DFT results

* FeAl6(100) grown on Y2O3(110): r2SCAN+rVV10 (remark: this method failed a lab check: work of separation) work of separation W_sep 1.42 J/m²
* BaTe2(100) grown on hexagonal MoTe2(0001): r2SCAN+rVV10 work of separation W_sep 0.308 J/m², closest atomic contact across the interface 3.19 Å, interface dipole potential 0.129 eV
* ScSi(010) grown on PbTi3O7(100): r2SCAN+rVV10 (remark: this method failed a lab check: work of separation) work of separation W_sep 2.00 J/m²
* Ni3Sn4(20-1) grown on BaSi2O5(100): r2SCAN+rVV10 (remark: this method failed a lab check: work of separation) work of separation W_sep 0.477 J/m²